HSE06@PBE run on ordered In₀.₇₅Al₀.₂₅As (No. 115) finished: calculated minimum direct band gap = 0.799 eV